| crystal | symmetry | case | theory | remark | result |
|---|---|---|---|---|---|
| dissociation of adsorbed SiHCl3 into adsorbed SiHCl2 and adsorbed Cl on the Si-terminated (111) surface of CoSi2 precovered with 9.0 Cl per nm² | - | 1.12 nm² surface supercell | RPBE//rev-vdW-DF2 | the surface itself rearranges; the layer rearranges into a higher form than its reference, and a lower one may exist; the barrier may be too high, as the path starts above the reactants' lowest state; the saddle has no imaginary mode on a rigid slab; may include a further rebuilding of the surface; the saddle is mainly another motion than the bond's breaking | reverse activation barrier from the separately adsorbed products 1.43 eV |
| ordered In0.25Al0.75P | P-43m | O_i, ordered alloy | hybrid DFT (HSE06) | a lower state may be missing; a charge may not be stable; the host's gap may be too narrow; this method missed its lab check | transition level above valence band (0/-2) 1.66 eV; transition level below conduction band (0/-2) 0.74 eV |
| hydroxyl-covered monoclinic HfO2(-111) with OH densities of 2.3 nm⁻² (terminal) and 2.3 nm⁻² (bridging) | - | C atom (in a molecule with no bond to the surface; bonded to H, 2 C and Ru; one of 8 alike) of intact adsorbed Ru(EtCp)2, θ = 0.76 nm⁻² | HSE06 ΔSCF on r2SCAN+rVV10 geometries | its lab check passed, but had no case like this | core-level C 1s binding energy (from the vacuum level of the adsorbate-free surface, calibrated to one measured line) 289.62 eV |
| CH3NCH2CH(CH3)O* → CH3CHCH2NCH3* + O* on θ-CuAl2(101) (Al/Cu-terminated) | - | - | harmonic transition-state theory on rev-vdW-DF2 | this method missed its lab check on barriers | log10 of the forward rate constant in s⁻¹ (200 °C) 4.6; log10 of the forward rate constant in s⁻¹ (300 °C) 6.2; log10 of the forward rate constant in s⁻¹ (400 °C) 7.3 |
| H/Mo(110) penetration TS | - | 10.7 hydrogen adatoms per square nanometer (6 per cell), all left on the surface but the most weakly bound, which is between its best surface site and its best buried site no deeper than 2.15 Å | rev-vdW-DF2 | the saddle leads to a state with another adatom moved | height of H above the clean surface's top atoms -0.29 Å; distance from H to the nearest Mo 1.83 Å; distance from H to the nearest H 2.21 Å; distance from H to the nearest other H of the layer 2.21 Å |
| gas-phase conversion of WHF5 to WH2F4 via protonolysis by H2 with release of HF | - | - | transition-state theory with Eckart tunneling on CCSD(T)//ωB97X-D3(BJ) | the same calculation in ωB97M-V missed its lab check on rates; its basis overbinds saddles with such heavy atoms, so the barrier is probably too low | log10 of the rate constant in cm³ molecule⁻¹ s⁻¹ (100 °C, high-pressure limit) -27.5; log10 of the rate constant in cm³ molecule⁻¹ s⁻¹ (200 °C, high-pressure limit) -24.4; log10 of the rate constant in cm³ molecule⁻¹ s⁻¹ (300 °C, high-pressure limit) -22.3; log10 of the rate constant in cm³ molecule⁻¹ s⁻¹ (400 °C, high-pressure limit) -20.8 |
| SiO2(101) (α-cristobalite, 4.9 single silanols/nm²) | - | band of the bend of CH bonded to two C and Hf (mixed with the C-C stretch of CH bonded to two C and Hf; the highest in wavenumber of 5 such; 2 modes per cell) at the reacting site before the step O-Hf(C5H5)(OH)2* + H2O → O-Hf(OH)3* + CpH (earlier: HfCp(NMe2)3 binds at O-H and loses NMe2 as HNMe2, then H2O replaces the grafted group's NMe2 with OH, releasing HNMe2 (twice)), 1.6 nm² supercell | DFT-PBEsol | not checked against measurements | infrared intensity (per cell, field normal to the surface) 0.8 km/mol |
| diamond(111), with one H on each top C atom, after adsorbing 2.3 H per nm² | - | removal of one surface atom as CH4(g), surface unit cell of 0.88 nm² | rev-vdW-DF2//r2SCAN+rVV10 | not checked against measurements; a rebuilt layer, which a real surface needn't reach; an upper bound | removal energy (at the easiest site found, with any ligands taken from the surface) 3.15 eV |
| a bilayer of PtSSe (S-Pt-Se from the bottom) on PtSe2 in AbC BcA stacking | - | sites lettered from the bottom, anions in capitals, strained to a common lattice | optB86b-vdW | not checked against measurements | electrostatic potential step (vacuum above minus below) 499.2 mV; interlayer shear mode of rigid layers 11.8 cm-1; interlayer breathing mode of rigid layers 28.0 cm-1 |
| wurtzite ZnO | P63mc | Cu on Zn's site next to S on O's site, charge 0, spin 1/2, about Cs symmetry, nucleus: O with 4 Zn at 1.98 to 1.99 Å, 2.85 Å from the atom with the most spin | DD-PBE0 on HSE06 geometries | - | isotropic ¹⁷O hyperfine coupling a -4.11 MHz; axial ¹⁷O hyperfine coupling b (A∥ = a + 2b) -1.56 MHz; quadrupole coupling eQVzz/h of ¹⁷O 0.42 MHz; net spin on the atom (in its Voronoi cell) 0.008 electrons |
| vapor-phase SiHCl insertion into a bond of SiCl4 producing SiHCl2SiCl3 | - | - | ωB97M-V//ωB97X-D3(BJ) | - | reaction enthalpy at 298 K -178.9 kJ/mol; Gibbs energy of reaction at 100 °C and 1 bar -121.9 kJ/mol; Gibbs energy of reaction at 200 °C and 1 bar -105.5 kJ/mol; Gibbs energy of reaction at 300 °C and 1 bar -89.2 kJ/mol; Gibbs energy of reaction at 400 °C and 1 bar -72.8 kJ/mol |
| monoclinic ZrO2 | - | Mg_Zr, overall spin moment 1 μB when the defect charge is +1, 0 μB when it is 0 | hybrid DFT (HSE06) | the same atoms are lower as another defect; such barriers missed their lab check, and real ones can be far lower | classical capture barrier from the configuration-coordinate curves (electron capture at charge +1) 1.60 eV |
| ordered AlSb0.125As0.875 | F-43m | Pd_Al, ordered-alloy host, Wyckoff position 16e, coordinated by 3 As and 1 Sb (mean bond length 2.49 Å) | hybrid DFT (HSE06) | a lower state may be missing | zero phonon line (hole capture at charge -1) 0.91 eV; relaxation energy (hole capture at charge -1) 0.20 eV; mean phonon energy (hole capture at charge -1) 27 meV; lower bound on the Huang Rhys factor (hole capture at charge -1) 7.5; classical barrier to nonradiative capture (hole capture at charge -1) 0.61 eV; emission peak if radiative (hole capture at charge -1) 0.70 eV |
| gaseous In(CH3CH(CH3)O)F2 | - | - | ωB97X-D3(BJ) | - | dipole moment 3.39 D |
| a regular Si-O bond near the interface of SiO2 on Si0.75Ge0.25(001) strained to Si | - | 0.6 Å into the Si0.75Ge0.25 from interface 1, total charge 0, reaction: Si-O + HF → Si-F + H-O | DFT (r2SCAN) | one path at one site in one model; only H's modes are counted, with one too many at the saddle; not checked against measurements | zero-point correction to the forward barrier (with hydrogen) -0.040 eV; zero-point correction to the forward barrier (with deuterium) -0.028 eV; zero-point correction to the reverse barrier (with hydrogen) -0.052 eV; zero-point correction to the reverse barrier (with deuterium) -0.037 eV; zero-point correction to the reaction energy (with hydrogen) 0.012 eV; zero-point correction to the reaction energy (with deuterium) 0.009 eV |
| amorphous InGaZnO_x (In/Ga/Zn molar ratio 4/1/1) | - | In atom (bonded to 5 O; 3.10 Å from the defect) at interstitial H (charge -1; as a hydroxyl; nearest metals Zn at 2.4 Å, In at 2.7 Å, In at 3.1 Å, Ga at 3.1 Å and Ga at 3.2 Å) | DFT (r2SCAN) | such values missed their lab check, which had only other elements; a learned potential made the glass; it may ionize in a larger cell; metals trap two of the electrons, and in HSE06 such forms are almost never as stable as charge +1; includes a lasting rearrangement of the glass | quadrupole coupling C_Q of ¹¹⁵In -85 MHz; field-gradient asymmetry η 0.62 |
| single Ti atom adsorbed at the B step edge (triangular microfacet) of Os(0001) | - | - | DFT-PBEsol | - | energy at the step's foot relative to the terrace -0.635 eV |
| oxidation of the Si–H bond in the silicon cluster model SiH2(SiH3)–H by peracetic acid in water | - | microsolvated by 3 additional waters, 1 mol/L etchant, concerted oxidation | B3LYP-D4/C-PCM | this method missed its lab check | Gibbs energy rise at 25 °C (between the two points that set ωB97M-V's barrier) 127.6 kJ/mol |
| Ni | Fm-3m | Zn migration by the vacancy mechanism, path: the lowest for long-range travel, on Ni's site, paired with a vacancy of Ni | RPBE | this method missed its lab check | migration volume (positive if pressure raises the barrier) 1.9 Å³; slope of the migration barrier with tensile biaxial strain in the (111) plane (minimum over orientations) -32 meV/%; slope of the migration barrier with tensile biaxial strain in the (111) plane (maximum over orientations) -28 meV/%; slope of the migration barrier with tensile strain under uniaxial stress along [100] (minimum over orientations) -77 meV/%; slope of the migration barrier with tensile strain under uniaxial stress along [100] (maximum over orientations) 37 meV/% |
| non-crystalline Ga-Zn oxide of metal composition Ga:Zn = 1:5 | - | O atom (bonded to 1 Ga and 3 Zn; 2.87 Å from the defect) at interstitial H (charge -1; as H on metal; nearest metals Zn at 1.7 Å, Zn at 1.7 Å, Ga at 2.9 Å, Zn at 3.2 Å and Zn at 3.2 Å) | HSE06 on r2SCAN geometries | such values missed their lab check; a learned potential made the glass; usually not the lowest form at this charge | quadrupole coupling C_Q of ¹⁷O 1.64 MHz |
| non-crystalline In-Zn oxide of metal composition In:Zn = 1:3 | - | O atom (bonded to 4 Zn; 2.99 Å from the defect) at interstitial H (charge +1; as a hydroxyl; nearest metals Zn at 2.3 Å, Zn at 2.5 Å, Zn at 2.5 Å, Zn at 2.5 Å and In at 2.6 Å) | LAK on r2SCAN geometries | such values missed their lab check; a learned potential made the glass | quadrupole coupling C_Q of ¹⁷O -1.84 MHz |
| Si–O bond cleavage in the low-k organosilicate cluster model Si(CH3)2(OH)–OSi(OH)3 by OH⁻ with N(CH3)4⁺ in aqueous solution | - | 3 additional explicit water molecules, 1 M preassociated etchant, associative pathway | ωB97M-V/C-PCM//B3LYP-D4 | this method missed its lab check | Gibbs energy of the reactant complex relative to the separated reactants (25 °C) -44.1 kJ/mol; Gibbs energy of the first transition state relative to the separated reactants (Si-O forms and H transfer, 25 °C) 31.5 kJ/mol; Gibbs energy of the intermediate relative to the separated reactants (adduct, 25 °C) 15.9 kJ/mol; Gibbs energy of the second transition state relative to the separated reactants (Si-O breaks, 25 °C) 42.7 kJ/mol; Gibbs energy of the product complex relative to the separated reactants (25 °C) -21.8 kJ/mol |
| ZB GaAs | - | nearest-neighbor V_Ga–Te_As pair, overall spin moment 1 μB when the defect charge is -1, 0 μB when it is -2 | hybrid DFT (HSE06) | such values missed their lab check | effective phonon energy (charge -1, along the -1/-2 configuration coordinate) 11 meV; relaxation energy (charge -2, from the geometry of charge -1) 0.25 eV; Huang Rhys factor (charge -2, from the geometry of charge -1) 18; effective phonon energy (charge -2, along the -1/-2 configuration coordinate) 14 meV; emission width at 0 K (electron capture at charge -1) 0.16 eV |
| aqueous acid attack by H3O⁺ on cluster-modeled SiO2 (Si(OH)3-OSi(OH)2F) with hydrolytic Si-O bond rupture | - | 3 additional explicit water molecules, 1 M etchant, associative mechanism | ωB97M-V/SMD//B3LYP-D4 | this method missed its lab check; a structure keeps a stray imaginary mode; probably too high, as the hydronium must stay beside the bond | Gibbs energy barrier at 25 °C (largest rise from the reactants or any minimum reached first) 88.9 kJ/mol; log10 of the Eyring rate per bond in s⁻¹ (25 °C, 1 mol/L of etchant) -2.8; log10 of the second-order Eyring rate constant per bond in L mol⁻¹ s⁻¹ (25 °C, dilute limit) -2.8 |